{"compound": "Ag5In3", "space_group": "Cmmm", "system": "Au_Ag defect (site 1 of 3), substitution level 1/20", "method": "PBEsol", "near-Fermi-level density of states (DOS, window half-width ≈ 0.4 eV) [states/eV per atom]": 0.310}
{"compound": "CaIrPtSi2", "space_group": "P4/nmm", "system": "(100) face, 6.1 Å thick film", "method": "HSE06", "remark": "doubtful", "work function φ [eV]": 4.09}
{"compound": "Bi2Sb4Se3Te6", "space_group": "P3m1", "system": "Pb substituting for Bi (next to 6 Te), 1 in 6", "method": "HSE06+D3(BJ)", "remark": "doubtful: it includes the strain energy of another functional's geometry", "substitution energy [eV]": 0.21}
{"compound": "CuAl3P2Se2", "space_group": "P-4m2", "system": "S_P defect, substitution level 1/8", "method": "r2SCAN", "remark": "doubtful", "total spin moment per cell [Bohr magnetons]": 0.324, "largest atomic spin magnetic moment [Bohr magnetons]": 0.011}
{"compound": "Na2H4NiSe2O10", "space_group": "P-1", "system": "Cl_O defect (site 4 of 5), substitution level 1/20", "method": "LDA", "total spin moment per cell [Bohr magnetons]": 5, "largest atomic spin magnetic moment [Bohr magnetons]": 1.592}
{"compound": "LaAuOS", "space_group": "Cmme", "system": "V_O^0 defect, 32-atom host supercell", "method": "HSE03", "remark": "doubtful", "total spin moment per cell [Bohr magnetons]": 0.000}
{"compound": "MnRh4NiGa2", "space_group": "P4/mmm", "system": "V_Ga^0 defect (site 1 of 2), 32-atom cell, μi = μi(pure element)", "method": "PET-OMat-S (machine-learned potential)", "ΔEf [eV]": 3.23}
{"compound": "CaRuO3", "space_group": "P6322", "system": "Y substituting for Ca, 1 in 6", "method": "HSE06", "remark": "doubtful: the cells may differ in a second way, such as a distortion that only some of them made, so their differences needn't come from the stated change", "substitution energy [eV]": -3.12}
{"compound": "InAl2As3", "space_group": "Pmn21", "system": "(100) surface, 8.2 Å film", "method": "MS0", "theoretical band gap [eV]": 1.57}
{"compound": "zircon-type LuVO4", "space_group": "I41/amd", "system": "Pd_V defect, substitution level 1/6", "method": "HSE06", "remark": "doubtful: it includes the strain energy of another functional's geometry", "substitution energy [eV]": 11.77}
{"compound": "BaHfAs2", "space_group": "P63/mmc", "system": "(11-20) face, 8.0 Å thick film", "method": "HSE06", "EA [eV]": 2.80}
{"compound": "CrRu3", "space_group": "P63/mmc", "method": "SevenNet-l3i5 (machine-learned potential)", "bulk elastic modulus [GPa]": 255}
{"compound": "CuAuSn", "space_group": "F-43m", "system": "(110) surface, 6.4 Å film", "method": "HSEsol", "theoretical band gap [eV]": 0.00}
{"compound": "D019 Fe3Ge", "space_group": "P63/mmc", "system": "Ru_Ge defect, substitution level 1/6", "method": "r2SCAN", "substitution energy [eV]": 1.54}
{"compound": "HfZrMo", "system": "slab model of the (100) surface, thickness: approx. 8 Å", "method": "vdW-DF3-opt2", "near-Fermi-level density of states (DOS, window half-width ≈ 0.2 eV) [states/eV per atom]": 1.371}
{"compound": "Sc5Ga2Sn", "space_group": "Fmmm", "system": "Zn_Sn defect, substitution level 1/4", "method": "r2SCAN", "substitution energy [eV]": 1.57}
{"compound": "Sn3Si5C6Ge2", "space_group": "P1", "method": "LDA", "near-Fermi-level density of states (DOS, window half-width ≈ 0.4 eV) [states/eV per atom]": 0.144}
{"compound": "TiFeSi", "space_group": "P-62m", "system": "Al substituting for Si (next to 3 Fe and 6 Ti), 1 in 9", "method": "PBEsol", "remark": "doubtful: the average over energy may be far from the value at the Fermi level itself, and can even change the other way", "near-Fermi-level density of states (DOS, window half-width ≈ 0.4 eV) [states/eV per atom]": 0.654, "near-EF spin polarization [%]": 26.87}
{"compound": "Ni2MoGe3", "space_group": "Pmc21", "system": "(110) face, 9.8 Å thick film", "method": "HSE06", "near-Fermi-level density of states (DOS, window half-width ≈ 0.2 eV) [states/eV per atom]": 0.307}
{"compound": "MgPd6Zn5", "space_group": "Cmmm", "method": "WC", "near-Fermi-level density of states (DOS, window half-width ≈ 0.4 eV) [states/eV per atom]": 0.258}
{"compound": "In5Al3Sb8", "space_group": "Cm", "system": "V_Sb^0 defect (site 6 of 8), 48-atom host supercell", "method": "HSE06", "theoretical E_LUMO − E_HOMO [eV]": 0.000}
{"compound": "Ag2ZnF5", "space_group": "Cmcm", "system": "(001) surface, 10.6 Å film", "method": "HISS", "remark": "doubtful: it includes the strain energy of another functional's geometry", "surface energy per unit area [J m-2]": 0.07}
{"compound": "Ti5Au2Al", "space_group": "I4/mmm", "system": "(100) face, 6.0 Å thick film", "method": "HSE06", "theoretical band gap [eV]": 0.00}
{"compound": "Pd5Ni", "space_group": "R32", "system": "Cd_Pd defect (next to 3 Ni and 9 Pd), substitution level 1/20", "method": "PBEsol", "near-Fermi-level density of states (DOS, window half-width ≈ 0.4 eV) [states/eV per atom]": 1.587, "near-EF spin polarization [%]": -37.65, "total spin moment per cell [Bohr magnetons]": 8.643, "largest atomic spin magnetic moment [Bohr magnetons]": 0.929}
{"compound": "FeAuSb4", "space_group": "P21/c", "method": "PBEsol", "cell volume per atom [Å3/atom]": 22.0}
{"compound": "CuClI", "space_group": "P-1", "system": "(100) face, 8.1 Å thick film", "method": "PBEsol", "remark": "doubtful: the gap is so narrow that the bands may be crossed or inverted", "theoretical Eg (direct) [eV]": 0.107}
{"compound": "ZrMo2ReS8", "space_group": "Pmm2", "system": "In substituting for Mo (site 2 of 2), 1 in 4", "method": "r2SCAN", "remark": "doubtful: it includes the strain energy of another functional's geometry", "substitution energy [eV]": 3.00}
{"compound": "NiC4N2H8O4", "space_group": "C2/m", "system": "2D slab, 2L", "method": "HSEsol", "magnetic moment [μB per atom]": 0.11}
{"compound": "Hf2IrSi2", "space_group": "Immm", "system": "(100) face, 3.8 Å thick film", "method": "PBEsol", "surface energy per unit area [J m-2]": 2.64}
{"compound": "AlAsSiS", "space_group": "P3m1", "method": "PET-MAD-S 1.6+D3(BJ) (machine-learned potential)", "ΔHf [eV atom⁻¹]": -0.59}
{"compound": "Mg6InGa5", "space_group": "C2/m", "system": "neutral Mg vacancy (next to 6 Ga, 2 In and 4 Mg), 24-atom cell", "method": "LDA", "near-Fermi-level density of states (DOS, window half-width ≈ 0.4 eV) [states/eV per atom]": 0.381}
{"compound": "TaW2Mo", "space_group": "Immm", "system": "(010) surface, 6.7 Å film", "method": "HSE06", "remark": "doubtful: it includes the strain energy of another functional's geometry", "surface energy per unit area [J m-2]": 3.63}